{"compound": "rearranged amorphous Al2O3 with OH, then modified by adding 5.4 HF per nm²", "system": "recoil ejection of AlF2 from the surface, outward normal recoil of the entire AlF2 group, E = 10.2 eV (2 Al-O + 1 Al-F bonds to the substrate, Al depth 1.29 Å from the topmost atom), 1.11 nm² lateral cell, 0 K, 1 trajectory, ejected fragment = kicked atoms + ligands carried along − any that split off", "method": "r²SCAN molecular dynamics", "remark": "may be off, as the trajectory didn't conserve energy well; a learned potential made the glass", "normal kinetic energy of the departing fragment at 135.04 fs [eV]": 1.08, "normal kinetic energy of the departing fragment at 165.04 fs [eV]": 0.95, "normal kinetic energy of the departing fragment at 189.19 fs [eV]": 1.36, "normal kinetic energy of the departing fragment at 221.09 fs [eV]": 0.70, "normal kinetic energy of the departing fragment at 269.17 fs [eV]": 0.26}
{"compound": "AlN(0001), with NH2 on three in four of the top Al atoms and NH3 on the rest", "system": "recoil ejection of Al(NH3) from the surface, kick along the outward normal to the group Al(NH3) as a whole, which has 3 Al-N bonds to the surface and whose Al lies 2.54 Å below the highest atom, 1.00 nm² cell at 0 K, one trajectory after a recoil of 23.66 eV, the departing fragment being the kicked atoms with any ligands that hung on them, less any that have broken away", "method": "r²SCAN molecular dynamics", "normal kinetic energy of the departing fragment at 44.68 fs [eV]": 9.52, "normal kinetic energy of the departing fragment at 52.27 fs [eV]": 9.11, "normal kinetic energy of the departing fragment at 60.22 fs [eV]": 8.52, "normal kinetic energy of the departing fragment at 88.57 fs [eV]": 1.38, "normal kinetic energy of the departing fragment at 105.07 fs [eV]": 1.06}